Calculations on O diffusion in bulk Cu with r²SCAN (remark: this method missed its lab check) yield a total activation energy for diffusion of 0.59 eV.

With GGA-PBEsol, we obtain for Ni diffusion along the Σ3(111)[1$\bar{1}$0] symmetric tilt GB in bcc W (remark: the same calculation in r2SCAN missed its lab check) a diffusion activation energy along [1$\bar{1}$0], including any defect formation of 2.64 eV, a diffusion activation energy along [11$\bar{2}$], including any defect formation of 2.64 eV, a minimum activation energy over directions, referenced to bulk diffusion of -2.13 eV and an activation enthalpy of s·δ·D$_{gb}$ relative to volume diffusion, lowest-energy direction of -3.99 eV.

Calculations on C diffusion along the Σ11 (113)[1-10] symmetric tilt grain boundary in fcc Rh with r²SCAN (remark: this method missed its lab check) yield a diffusion activation energy along [1$\bar{1}$0], including any defect formation of 1.18 eV, a diffusion activation energy along [33$\bar{2}$], including any defect formation of 1.31 eV, a minimum activation energy over directions, referenced to bulk diffusion of -0.44 eV and an activation enthalpy of s·δ·D$_{gb}$ relative to volume diffusion, lowest-energy direction of -0.74 eV.

Calculations on Al self-diffusion along the symmetric Σ5 [001] tilt boundary with (210) boundary plane in fcc Al with r²SCAN (remark: this method missed its lab check) yield a diffusion activation energy along [001], including any defect formation of 0.70 eV and a diffusion activation energy along [1$\bar{2}$0], including any defect formation of 0.80 eV.

With RPBE, we obtain for Cu diffusion along the (10-12)[1-210] symmetric tilt grain boundary in hcp Ru (remark: the same calculation in r2SCAN missed its lab check) a diffusion activation energy along [1$\bar{2}$10], including any defect formation of 3.39 eV and a diffusion activation energy along [10$\bar{1}$$\bar{1}$], including any defect formation of 3.64 eV.

Calculations on lattice diffusion of O in Mo with r²SCAN (remark: this method missed its lab check; the saddle lies below the minimum in this method, so it's no true barrier) yield a total activation energy for diffusion of -0.02 eV.